First-principles data

Ti₄FeCo₃ (space group No. 229)
functional: PET-OMat-S (machine-learned potential)
G_Hill: 65.23 GPa
modulus of elasticity (Hill average): 172.1 GPa
largest normal-mode wavenumber at the simulation cell's Brillouin-zone center: 288.4 cm^-1
ΔE_mix vs. Pm-3m TiFe and Pm-3m TiCo: 2.215 meV/atom
VRH Poisson's ratio: 0.319
aggregate compressional wave velocity VP: 6.051 km/s